Calculated properties

[derived from HSE06, and from the study of self-trapping (r2SCAN, with the carrier's self-interaction removed), with any spin-orbit correction] brannerite-type MgV2O6 (C2/m): theoretical separation of the self-trapped hole level from the CBM (any SOC correction included in the gap) = 2.34 eV
[derived from HSE06, and from the study of self-trapping (r2SCAN+rVV10, with the carrier's self-interaction removed), with any spin-orbit correction] CaAsS3 (C2/m): theoretical separation of the self-trapped hole level from the CBM (any SOC correction included in the gap) = 2.38 eV
[derived from HSE06, and from the study of self-trapping (r2SCAN, with the carrier's self-interaction removed), with any spin-orbit correction] Li2MgSnS4 (Pmn21): theoretical separation of the self-trapped hole level from the CBM (any SOC correction included in the gap) = 2.35 eV
[derived from HSE06, and from the study of self-trapping (r2SCAN, with the carrier's self-interaction removed), with any spin-orbit correction] hexagonal dysprosium sesquioxide (remark: 4f levels left out): theoretical separation of the self-trapped hole level from the CBM (any SOC correction included in the gap) = 4.41 eV
[derived from HSE06, and from the study of self-trapping (r2SCAN, with the carrier's self-interaction removed), with any spin-orbit correction] BaAg2O2 (I41/amd): theoretical separation of the self-trapped hole level from the CBM (any SOC correction included in the gap) = 2.42 eV
[derived from HSE06, and from the study of self-trapping (r2SCAN, with the carrier's self-interaction removed), with any spin-orbit correction] Na2ZnGeO4 (Pc): theoretical separation of the self-trapped hole level from the CBM (any SOC correction included in the gap) = 3.10 eV
[derived from HSE06, and from the study of self-trapping (r2SCAN, with the carrier's self-interaction removed), with any spin-orbit correction] NaKTe (Pnma, No. 62): theoretical separation of the self-trapped hole level from the CBM (any SOC correction included in the gap) = 1.85 eV
[derived from HSE06, and from the study of self-trapping (r2SCAN, with the carrier's self-interaction removed), with any spin-orbit correction] Ba2PN3 (Cmce): theoretical separation of the self-trapped hole level from the CBM (any SOC correction included in the gap) = 1.92 eV
[derived from HSE06, and from the study of self-trapping (r2SCAN+rVV10, with the carrier's self-interaction removed), with any spin-orbit correction] SrGeO₂ (Pmmn, No. 59): theoretical separation of the self-trapped hole level from the CBM (any SOC correction included in the gap) = 1.97 eV
[derived from HSE06, and from the study of self-trapping (r2SCAN, with the carrier's self-interaction removed), with any spin-orbit correction] In₂Sc₄O₉ (P3̄c1, No. 165): theoretical separation of the self-trapped hole level from the CBM (any SOC correction included in the gap) = 4.05 eV
[derived from HSE06, and from the study of self-trapping (r2SCAN+rVV10, with the carrier's self-interaction removed), with any spin-orbit correction] ZnLiAsO₄ (I4̄, No. 82): theoretical separation of the self-trapped hole level from the CBM (any SOC correction included in the gap) = 3.22 eV
[derived from HSE06, and from the study of self-trapping (r2SCAN+rVV10, with the carrier's self-interaction removed), with any spin-orbit correction] ZnMg₄O₅ (I4/m, No. 87): theoretical separation of the self-trapped hole level from the CBM (any SOC correction included in the gap) = 4.11 eV
[derived from HSE06, and from the study of self-trapping (r2SCAN+rVV10, with the carrier's self-interaction removed), with any spin-orbit correction] TlBa3I7 (Cmcm): theoretical separation of the self-trapped hole level from the CBM (any SOC correction included in the gap) = 2.58 eV
[derived from HSE06, and from the study of self-trapping (r2SCAN, with the carrier's self-interaction removed), with any spin-orbit correction] Y2Ti2O5S2 (I4/mmm): theoretical separation of the self-trapped hole level from the CBM (any SOC correction included in the gap) = 1.35 eV
[derived from HSE06, and from the study of self-trapping (r2SCAN+rVV10, with the carrier's self-interaction removed), with any spin-orbit correction] Mg3CdO4 (P-43m): theoretical separation of the self-trapped hole level from the CBM (any SOC correction included in the gap) = 2.66 eV
[derived from HSE06, and from the study of self-trapping (r2SCAN+rVV10, with the carrier's self-interaction removed), with any spin-orbit correction] ThK₂F₆ (P6̄2m, No. 189): theoretical separation of the self-trapped hole level from the CBM (any SOC correction included in the gap) = 4.37 eV
[derived from HSE06, and from the study of self-trapping (r2SCAN+rVV10, with the carrier's self-interaction removed), with any spin-orbit correction] P4S7 (P21/c): theoretical separation of the self-trapped hole level from the CBM (any SOC correction included in the gap) = 2.81 eV
[derived from HSE06, and from the study of self-trapping (r2SCAN, with the carrier's self-interaction removed), with any spin-orbit correction] Ga2GeO5 (Pnnm): theoretical separation of the self-trapped hole level from the CBM (any SOC correction included in the gap) = 2.34 eV
[derived from HSE06, and from the study of self-trapping (r2SCAN, with the carrier's self-interaction removed), with any spin-orbit correction] SnGe2O6 (C2/c): theoretical separation of the self-trapped hole level from the CBM (any SOC correction included in the gap) = 2.13 eV
[derived from HSE06, and from the study of self-trapping (r2SCAN+rVV10, with the carrier's self-interaction removed), with any spin-orbit correction] BaS2 (C2/c): theoretical separation of the self-trapped hole level from the CBM (any SOC correction included in the gap) = 2.10 eV
[derived from HSE06, and from the study of self-trapping (r2SCAN, with the carrier's self-interaction removed), with any spin-orbit correction] Pb₂SiO₆ (C2/c, No. 15): theoretical separation of the self-trapped hole level from the CBM (any SOC correction included in the gap) = 0.15 eV
[derived from HSE06, and from the study of self-trapping (r2SCAN+rVV10, with the carrier's self-interaction removed), with any spin-orbit correction] calcite (calcium carbonate): theoretical separation of the self-trapped hole level from the CBM (any SOC correction included in the gap) = 5.08 eV
[derived from HSE06, and from the study of self-trapping (r2SCAN, with the carrier's self-interaction removed), with any spin-orbit correction] Li2CuPS4 (I-4): theoretical separation of the self-trapped hole level from the CBM (any SOC correction included in the gap) = 3.12 eV
[derived from HSE06, and from the study of self-trapping (r2SCAN, with the carrier's self-interaction removed), with any spin-orbit correction] Bi₃YO₆ (R3̄, No. 148): theoretical separation of the self-trapped hole level from the CBM (any SOC correction included in the gap) = 1.84 eV